Computed values

## Ga4AlAs2P2Sb (Cm)
PBE+D3(BJ) results
remark: doubtful: it includes the strain energy of another functional's geometry
ΔH_mix relative to Ga4AlAs4Sb (Cm) and Ga4AlP4Sb (Cm): 1.659 meV/atom